{"compound": "CoNi₃Si₈", "space_group": "No. 47", "system": "neutral missing Si atom (next to 4 Ni), 24-atom supercell", "method": "DFT-LDA", "mean density of states in a window of roughly ±0.4 eV centred on EF [states/eV per atom]": 0.263}
{"compound": "VCoSi", "space_group": "No. 216", "method": "MACE-MPA-0 (machine-learned potential)", "remark": "without LO-TO splitting", "top zone-centre optical mode [cm⁻¹]": 333}
{"compound": "SrCu2Sb2", "space_group": "P4/nmm", "system": "(100) surface, 11.5 Å film", "method": "GGA-PBE", "average nearest-neighbor distance ⟨dNN⟩ [Å]": 2.762, "extent of the slab's atomic coordinates along the surface normal [Å]": 9.549, "smallest interatomic separation [Å]": 2.581}
{"compound": "Al₂Au", "space_group": "No. 140", "system": "neutral Al-on-Au antisite defect, 24-atom supercell", "method": "r²SCAN", "mean density of states in a window of roughly ±0.4 eV centred on EF [states/eV per atom]": 0.293}
{"compound": "LaFeSi", "space_group": "No. 129", "system": "(100)-oriented surface, 8.1 Å thick layer", "method": "GGA-PBEsol", "remark": "doubtful", "surface energy γ [J m⁻²]": 1.54}
{"compound": "TiVSi₄", "space_group": "No. 38", "system": "(010)-oriented surface, 7.0 Å thick layer", "method": "GGA-PBE", "work function Φ [eV]": 4.50}
{"compound": "BiSbTe3", "system": "Si substituting for Sb in a sheet, under +0.8% of biaxial strain in its plane, 14.3% Si", "method": "GGA-PBEsol", "remark": "doubtful", "total spin magnetic moment of the cell [Bohr magnetons]": 0.970}
{"compound": "Sb₄S₃Te₃", "space_group": "No. 8", "method": "GGA-PBEsol", "V/N [Å³/atom]": 27.8}